Calculated properties

Q: What does PBE0-D3(BJ)/SMD//B3LYP-D4 give for the rupture of the Si–N linkage of SiF$_{3}$-NHSiH$_{3}$, a molecular model of silicon nitride, by HF together with acetic acid in aqueous medium (3 further explicit waters, etchant at 1 mol/L, its parts already together, associative path) (remark: this method missed its lab check)?
A: The Gibbs energy of the third intermediate relative to the separated reactants (adduct, 25 °C) is -45.5 kJ/mol, the Gibbs energy of the fourth transition state relative to the separated reactants (Si-N breaks and H transfer, 25 °C) is -6.0 kJ/mol and the Gibbs energy of the product complex relative to the separated reactants (25 °C) is -55.6 kJ/mol.

Task: estimate the PBE0-D3(BJ)/SMD//B3LYP-D4 result for the aqueous cleavage of the Si-N bond of SiH(NH2)2-NHSiH3 (a cluster model of hydrogen-rich nitride or polysilazane) by HF2⁻ (3 further explicit waters, etchant at 1 mol/L, associative path) (remark: this method missed its lab check).
Answer: Gibbs energy of the third intermediate relative to the separated reactants (adduct, 25 °C) 23.5 kJ/mol, Gibbs energy of the fourth transition state relative to the separated reactants (Si-N breaks, 25 °C) 34.9 kJ/mol and Gibbs energy of the product complex relative to the separated reactants (25 °C) -42.9 kJ/mol

Q: What does ωB97M-V/C-PCM//B3LYP-D4 give for the aqueous cleavage of the Si-N bond of Si(NHSiH3)2F-NHSiH3 (a cluster model of silicon nitride) by acid hydrolysis with H3O⁺ (3 further explicit waters, etchant at 1 mol/L, associative path) (remark: this method missed its lab check)?
A: The Gibbs energy of the third intermediate relative to the separated reactants (adduct, 25 °C) is 2.6 kJ/mol, the Gibbs energy of the fourth transition state relative to the separated reactants (Si-N breaks, 25 °C) is 18.4 kJ/mol and the Gibbs energy of the product complex relative to the separated reactants (25 °C) is -36.2 kJ/mol.

Q: What does r2SCAN-D4/SMD//B3LYP-D4 give for the Si-N cleavage reaction in the SiN_x wet etch by aqueous HCl (model cluster SiF$_{3}$-N(SiH$_{3}$)$_{2}$) (3 further explicit waters, etchant at 1 mol/L, its parts already together, associative path) (remark: this method missed its lab check)?
A: The Gibbs energy of the third intermediate relative to the separated reactants (adduct, 25 °C) is 14.0 kJ/mol, the Gibbs energy of the fourth transition state relative to the separated reactants (Si-Cl forms and H transfer, 25 °C) is 51.9 kJ/mol, the Gibbs energy of the fourth intermediate relative to the separated reactants (adduct, 25 °C) is 38.1 kJ/mol, the Gibbs energy of the fifth transition state relative to the separated reactants (Si-N breaks, 25 °C) is 46.3 kJ/mol and the Gibbs energy of the product complex relative to the separated reactants (25 °C) is 12.1 kJ/mol.

Q: What does PBE0-D3(BJ)/SMD//B3LYP-D4 give for the cleavage of the Ta–O bond by aqueous HF$_{2}$⁻ in the TaO(OH)$_{2}$-OTaO(OH)$_{2}$ cluster model of Ta$_{2}$O$_{5}$ (3 further explicit waters, etchant at 1 mol/L, a path on which the metal first binds the new group) (remark: this method missed its lab check; includes the metal's uptake of water; the metal may hold too few waters; forms with a further bridge, which can be much lower, were left out)?
A: The Gibbs energy of the third intermediate relative to the separated reactants (with the bond whole and a new group other than water on the metal, 25 °C) is -100.6 kJ/mol and the Gibbs energy of the product complex relative to the separated reactants (25 °C) is -79.7 kJ/mol.

Task: estimate the PBE0-D3(BJ)/SMD//B3LYP-D4 result for the breaking of the Zr-O bond in a cluster model of ZrO$_{2}$, Zr(OH)$_{3}$-OZr(OH)$_{3}$, by aqueous H$_{2}$O$_{2}$ along a pathway that preserves the latter's O-O bond (3 further explicit waters, etchant at 1 mol/L, a path on which the metal first binds the new group) (remark: this method missed its lab check; includes the metal's uptake of water; the metal may hold too few waters; forms with a further bridge, which can be much lower, were left out).
Answer: Gibbs energy of the third intermediate relative to the separated reactants (with the bond whole and a new group other than water on the metal, 25 °C) -78.6 kJ/mol, Gibbs energy of the fourth transition state relative to the separated reactants (Zr-O breaks, 25 °C) -17.7 kJ/mol and Gibbs energy of the product complex relative to the separated reactants (25 °C) -52.5 kJ/mol

Q: What does PBE0-D3(BJ)/SMD//B3LYP-D4 give for the Si-N cleavage reaction in the SiN_x wet etch by aqueous HF (model cluster SiF$_{3}$-N(SiH$_{3}$)$_{2}$) (3 further explicit waters, etchant at 1 mol/L, associative path) (remark: this method missed its lab check)?
A: The Gibbs energy of the third intermediate relative to the separated reactants (adduct, 25 °C) is -20.8 kJ/mol, the Gibbs energy of the fourth transition state relative to the separated reactants (Si-N breaks, 25 °C) is -10.2 kJ/mol and the Gibbs energy of the product complex relative to the separated reactants (25 °C) is -34.1 kJ/mol.

Task: estimate the ωB97M-V/C-PCM//B3LYP-D4 result for the aqueous cleavage of the Si-N bond of Si(NH2)3-NHSi(CH3)3 (a cluster model of SiCN) by acid hydrolysis with H3O⁺ (3 further explicit waters, etchant at 1 mol/L, associative path) (remark: this method missed its lab check).
Answer: Gibbs energy of the third intermediate relative to the separated reactants (adduct, 25 °C) -80.0 kJ/mol, Gibbs energy of the fourth intermediate relative to the separated reactants (adduct, 25 °C) -32.8 kJ/mol, Gibbs energy of the fifth transition state relative to the separated reactants (H transfer, 25 °C) -27.6 kJ/mol, Gibbs energy of the fifth intermediate relative to the separated reactants (adduct, 25 °C) -57.8 kJ/mol and Gibbs energy of the product complex relative to the separated reactants (25 °C) -117.1 kJ/mol

Q: What does ωB97M-V/SMD//B3LYP-D4 give for the Si-N cleavage reaction in the SiN_x wet etch by aqueous HF (model cluster Si(NH$_{2}$)$_{2}$(OH)-N(SiH$_{3}$)$_{2}$) (3 further explicit waters, etchant at 1 mol/L, associative path) (remark: this method missed its lab check)?
A: The Gibbs energy of the third intermediate relative to the separated reactants (adduct, 25 °C) is -65.1 kJ/mol, the Gibbs energy of the fourth intermediate relative to the separated reactants (adduct, 25 °C) is 6.0 kJ/mol, the Gibbs energy of the fifth transition state relative to the separated reactants (H transfer, 25 °C) is 9.4 kJ/mol, the Gibbs energy of the fifth intermediate relative to the separated reactants (adduct, 25 °C) is -3.3 kJ/mol, the Gibbs energy of the sixth transition state relative to the separated reactants (Si-N breaks, 25 °C) is 0.5 kJ/mol and the Gibbs energy of the product complex relative to the separated reactants (25 °C) is -67.6 kJ/mol.

Q: What does r2SCAN-D4/SMD//B3LYP-D4 give for Si–O scission by HF$_{2}$⁻(aq) at the SiF$_{2}$-O linkage of the ring cluster SiF$_{2}$O(SiH$_{2}$O)$_{2}$ representing strained SiO$_{2}$ (3 further explicit waters, etchant at 1 mol/L, associative path) (remark: this method missed its lab check)?
A: The Gibbs energy of the third intermediate relative to the separated reactants (adduct, 25 °C) is 0.1 kJ/mol, the Gibbs energy of the fourth transition state relative to the separated reactants (Si-O breaks and H transfer, 25 °C) is 5.5 kJ/mol and the Gibbs energy of the product complex relative to the separated reactants (25 °C) is -40.9 kJ/mol.

Task: estimate the ωB97M-V/C-PCM//B3LYP-D4 result for the aqueous cleavage of the Si-N bond of Si(NH2)3-NHSi(NH2)3 (a cluster model of silicon nitride) by HF with H3O⁺ (3 further explicit waters, etchant at 1 mol/L, its parts already together, associative path) (remark: this method missed its lab check).
Answer: Gibbs energy of the third intermediate relative to the separated reactants (adduct, 25 °C) -106.2 kJ/mol, Gibbs energy of the fourth transition state relative to the separated reactants (H transfer, 25 °C) -100.1 kJ/mol, Gibbs energy of the fourth intermediate relative to the separated reactants (adduct, 25 °C) -131.2 kJ/mol, Gibbs energy of the fifth transition state relative to the separated reactants (H transfer, 25 °C) -125.5 kJ/mol, Gibbs energy of the fifth intermediate relative to the separated reactants (adduct, 25 °C) -173.0 kJ/mol and Gibbs energy of the sixth intermediate relative to the separated reactants (adduct, 25 °C) -124.0 kJ/mol

Q: What does ωB97M-V/SMD//B3LYP-D4 give for the aqueous cleavage of the Ge-O bond of Ge(OH)2F-OSiH3 (a cluster model of SiGe's oxide) by F⁻ (3 further explicit waters, etchant at 1 mol/L, associative path) (remark: this method missed its lab check)?
A: The Gibbs energy of the third intermediate relative to the separated reactants (adduct, 25 °C) is 14.4 kJ/mol, the Gibbs energy of the fourth transition state relative to the separated reactants (Ge-O breaks, 25 °C) is 17.0 kJ/mol and the Gibbs energy of the product complex relative to the separated reactants (25 °C) is -13.1 kJ/mol.

Task: estimate the ωB97M-V/SMD//B3LYP-D4 result for the reaction In(OH)$_{2}$(H$_{2}$O)-PH$_{2}$ + CH3COOH (aq, In-P cleavage, InP cluster model) (3 further explicit waters, etchant at 1 mol/L, a path on which the metal first binds the new group) (remark: this method missed its lab check; includes the metal's uptake of water; the metal may hold too few waters).
Answer: Gibbs energy of the third intermediate relative to the separated reactants (with the bond whole and a new group other than water on the metal, 25 °C) -3.7 kJ/mol and Gibbs energy of the product complex relative to the separated reactants (25 °C) -2.3 kJ/mol

Task: estimate the LC-ωPBE-D3(BJ)/SMD//B3LYP-D4 result for the aqueous cleavage of the Si-N bond of SiH2(NH2)-NHSiH3 (a cluster model of hydrogen-rich nitride or polysilazane) by F⁻ (3 further explicit waters, etchant at 1 mol/L, associative path) (remark: this method missed its lab check).
Answer: Gibbs energy of the third intermediate relative to the separated reactants (adduct, 25 °C) 35.2 kJ/mol, Gibbs energy of the fourth transition state relative to the separated reactants (H transfer, 25 °C) 51.6 kJ/mol, Gibbs energy of the fourth intermediate relative to the separated reactants (adduct, 25 °C) 45.7 kJ/mol, Gibbs energy of the fifth transition state relative to the separated reactants (Si-N breaks, 25 °C) 49.5 kJ/mol and Gibbs energy of the product complex relative to the separated reactants (25 °C) 3.4 kJ/mol

Q: What does LC-ωPBE-D3(BJ)/SMD//B3LYP-D4 give for the aqueous cleavage of the Si-O bond of SiF3-OAs(OH)2 (a cluster model of arsenic-doped oxide) by HF with H3O⁺ (3 further explicit waters, etchant at 1 mol/L, its parts already together, associative path) (remark: this method missed its lab check)?
A: The Gibbs energy of the third intermediate relative to the separated reactants (adduct, 25 °C) is 5.2 kJ/mol, the Gibbs energy of the fourth transition state relative to the separated reactants (Si-O breaks, 25 °C) is 24.6 kJ/mol and the Gibbs energy of the product complex relative to the separated reactants (25 °C) is 3.6 kJ/mol.

Task: estimate the PBE0-D3(BJ)/SMD//B3LYP-D4 result for the aqueous cleavage of the Si-N bond of Si(NH2)3-N(SiH3)2 (a cluster model of silicon nitride) by F⁻ with NH4⁺ (3 further explicit waters, etchant at 1 mol/L, its parts already together, associative path) (remark: this method missed its lab check).
Answer: Gibbs energy of the third intermediate relative to the separated reactants (adduct, 25 °C) -14.8 kJ/mol, Gibbs energy of the fourth transition state relative to the separated reactants (Si-N breaks, 25 °C) 50.0 kJ/mol and Gibbs energy of the product complex relative to the separated reactants (25 °C) -38.9 kJ/mol

Q: What does PBE0-D3(BJ)/SMD//B3LYP-D4 give for the cleavage of the Ga–O bond of the gallium silicate cluster model Ga(OH)$_{2}$(H$_{2}$O)-OSi(OH)$_{3}$ by HF$_{2}$⁻ in water (3 further explicit waters, etchant at 1 mol/L, a path on which the metal first binds the new group) (remark: this method missed its lab check; includes the metal's uptake of water; the metal may hold too few waters; forms with a further bridge, which can be much lower, were left out)?
A: The Gibbs energy of the third intermediate relative to the separated reactants (with the bond whole and a new group other than water on the metal, 25 °C) is -28.6 kJ/mol, the Gibbs energy of the fourth transition state relative to the separated reactants (Ga-O breaks, 25 °C) is -26.2 kJ/mol and the Gibbs energy of the product complex relative to the separated reactants (25 °C) is -34.9 kJ/mol.

Task: estimate the r2SCAN-D4/SMD//B3LYP-D4 result for aqueous Si–N bond cleavage in Si(NH$_{2}$)$_{2}$F-NHSiH$_{3}$ (Si3N4 cluster model) by H2O with the assistance of H$_{3}$PO$_{4}$ (3 further explicit waters, etchant at 1 mol/L, associative path) (remark: this method missed its lab check).
Answer: Gibbs energy of the third intermediate relative to the separated reactants (adduct, 25 °C) -57.3 kJ/mol, Gibbs energy of the fourth transition state relative to the separated reactants (2 H transfers, 25 °C) -62.1 kJ/mol, Gibbs energy of the fourth intermediate relative to the separated reactants (adduct, 25 °C) -69.2 kJ/mol, Gibbs energy of the fifth transition state relative to the separated reactants (Si-O breaks, 25 °C) -5.5 kJ/mol, Gibbs energy of the fifth intermediate relative to the separated reactants (adduct, 25 °C) -60.9 kJ/mol and Gibbs energy of the sixth transition state relative to the separated reactants (Si-O forms, 25 °C) -13.2 kJ/mol

Task: estimate the ωB97M-V/C-PCM//B3LYP-D4 result for the aqueous cleavage of the Si-Si bond of Si(OH)3-SiH3 (a cluster model of silicon) by HF2⁻ with NH4⁺ (3 further explicit waters, etchant at 1 mol/L, its parts already together, associative path) (remark: this method missed its lab check).
Answer: Gibbs energy of the third intermediate relative to the separated reactants (with the bond broken and a new group on the center, 25 °C) 53.0 kJ/mol, Gibbs energy of the fourth transition state relative to the separated reactants (2 H transfers, 25 °C) 70.7 kJ/mol and Gibbs energy of the product complex relative to the separated reactants (25 °C) -114.2 kJ/mol

Task: estimate the LC-ωPBE-D3(BJ)/SMD//B3LYP-D4 result for the aqueous cleavage of the Si-Si bond of Si(SiH3)(OH)2-SiH3 (a cluster model of silicon) by water (helped by ethylenediamine) (3 further explicit waters, etchant at 1 mol/L, associative path) (remark: this method missed its lab check).
Answer: Gibbs energy of the third intermediate relative to the separated reactants (with the bond broken and a new group on the center, 25 °C) 8.2 kJ/mol, Gibbs energy of the fourth transition state relative to the separated reactants (H transfer, 25 °C) 17.5 kJ/mol and Gibbs energy of the product complex relative to the separated reactants (25 °C) -102.4 kJ/mol

Task: estimate the r2SCAN-D4/SMD//B3LYP-D4 result for the aqueous cleavage of the Si-N bond of Si(NHSiH3)2(NH2)-NH2 (a cluster model of silicon nitride) by water (helped by H3PO4) (3 further explicit waters, etchant at 1 mol/L, associative path) (remark: this method missed its lab check).
Answer: Gibbs energy of the third intermediate relative to the separated reactants (adduct, 25 °C) -23.7 kJ/mol, Gibbs energy of the fourth transition state relative to the separated reactants (H transfer, 25 °C) -29.9 kJ/mol, Gibbs energy of the fourth intermediate relative to the separated reactants (adduct, 25 °C) -37.4 kJ/mol, Gibbs energy of the fifth transition state relative to the separated reactants (Si-O breaks, 25 °C) -7.4 kJ/mol, Gibbs energy of the fifth intermediate relative to the separated reactants (adduct, 25 °C) -52.3 kJ/mol and Gibbs energy of the sixth transition state relative to the separated reactants (Si-N breaks, 25 °C) -24.2 kJ/mol

Task: estimate the ωB97M-V/C-PCM//B3LYP-D4 result for the Si-N cleavage reaction in the SiN_x wet etch by aqueous NH$_{3}$ (model cluster Si(OH)$_{3}$-NHSiH$_{3}$) (3 further explicit waters, etchant at 1 mol/L, associative path) (remark: this method missed its lab check).
Answer: Gibbs energy of the third intermediate relative to the separated reactants (adduct, 25 °C) 57.8 kJ/mol, Gibbs energy of the fourth transition state relative to the separated reactants (Si-N breaks, 25 °C) 73.2 kJ/mol and Gibbs energy of the product complex relative to the separated reactants (25 °C) 34.5 kJ/mol

Q: What does r2SCAN-D4/SMD//B3LYP-D4 give for the hydrolysis of SiF$_{3}$-OSi(NH$_{2}$)$_{3}$ (a SiON cluster model) at the Si-O bond by liquid water (3 further explicit waters, in pure water, associative path) (remark: this method missed its lab check)?
A: The Gibbs energy of the third intermediate relative to the separated reactants (adduct, 25 °C) is 13.7 kJ/mol, the Gibbs energy of the fourth transition state relative to the separated reactants (Si-O breaks, 25 °C) is 16.6 kJ/mol and the Gibbs energy of the product complex relative to the separated reactants (25 °C) is -33.6 kJ/mol.

Task: estimate the PBE0-D3(BJ)/SMD//B3LYP-D4 result for the aqueous cleavage of the Si-N bond of SiH2(NH2)-NHSiH3 (a cluster model of hydrogen-rich nitride or polysilazane) by water (helped by H3PO4) (3 further explicit waters, etchant at 1 mol/L, associative path) (remark: this method missed its lab check).
Answer: Gibbs energy of the third intermediate relative to the separated reactants (adduct, 25 °C) -22.6 kJ/mol, Gibbs energy of the fourth intermediate relative to the separated reactants (adduct, 25 °C) -27.2 kJ/mol, Gibbs energy of the fifth transition state relative to the separated reactants (Si-O breaks, 25 °C) -6.9 kJ/mol, Gibbs energy of the fifth intermediate relative to the separated reactants (adduct, 25 °C) -37.7 kJ/mol and Gibbs energy of the product complex relative to the separated reactants (25 °C) -46.6 kJ/mol